polar o-HfO2 (010) (bulk Pmn2_1, free-standing slab, 6 cation layers), H2O adsorbed on both surfaces at 2 per 26 Å² each, indexed to lattice parameters 3.4, 5.1 and 3.8 Å by r²SCAN+rVV10 (remark: not checked against measurements; sensitive to the arrangement of H; the k-mesh can miss a band edge) => E_vac − E_CBM(bulk) averaged over both faces 1.67 eV
unsupported 5-cation-layer ZrO2 (010) slab cleaved from the monoclinic P21/c phase, unpassivated by HSE06 on r²SCAN+rVV10 geometries (remark: not checked against measurements; the k-mesh can miss a band edge) => E_vac − E_CBM(bulk) averaged over both faces 3.59 eV